CaRhAg (Imma) by r2SCAN+rVV10 -> near-Fermi-level density of states (DOS, window half-width ≈ 0.2 eV) 0.672 states/eV per atom